Compound  Symmetry  Case  Theory  Result
AlB6O18Sr6Y  No. 148  Zr substitutional on Y (Zr_{Y})  DD-RSH-CAM  transition level above valence band (+1/0) 6.63 eV; transition level below conduction band (+1/0) 2.26 eV; transition level above valence band (-2/-3) 8.10 eV; transition level below conduction band (-2/-3) 0.79 eV
GaO3Y  No. 15  (001) surface, O termination above O and O, from the bulk band edges  r²SCAN  electron affinity 2.23 eV
N2O3Zr3  No. 63  Nb substitutional on Zr (Nb_{Zr}), Wyck. 8f, x/a = 0, y/b = 0.14, z/c = 0.56  HSE06  transition level above valence band (+1/0) 3.19 eV; transition level below conduction band (+1/0) 0.89 eV; transition level above valence band (0/-1) 3.47 eV; transition level below conduction band (0/-1) 0.61 eV
4H-CSi  -  Co substitutional on C (Co_{C}), on the 2a site, fractional coordinates 0, 0, 0.19  r2SCAN with HSE06 band edges  zero phonon line (hole capture at charge 0) 2.38 eV; relaxation energy (hole capture at charge 0) 0.64 eV; mean phonon energy (hole capture at charge 0) 55 meV; lower bound on the Huang Rhys factor (hole capture at charge 0) 11.6; classical barrier to nonradiative capture (hole capture at charge 0) 1.19 eV; emission peak if radiative (hole capture at charge 0) 1.74 eV
MgMo2O7  No. 14  (001) surface, O termination above half a layer of O and Mo  r²SCAN  outer atoms move out from slab middle (O) 0.04 Å
bowieite (Rh2S3)  -  (010) surface, S termination above 2 S, from the bulk band edges  r²SCAN  ionization energy 5.84 eV
Au3Ca5  No. 140  (110) surface, half a layer of Ca4Au2 termination above Au  r²SCAN  surface energy 0.78 J/m2
La4CoSnBi  Cmcm  (001) surface, ending in half a plane of La over La2CoSnBi  r²SCAN  outer atoms move out from slab middle (La) -0.21 Å